Calculated properties

| compound | space group | system | functional | formation energy E_f [eV] |
|---|---|---|---|---|
| tantalum niobium nitride TaNb2N3 | P-6m2 | neutral Nb-on-Ta antisite, vs. pure elements, 24 atoms/cell | GGA-PBE | -0.01 |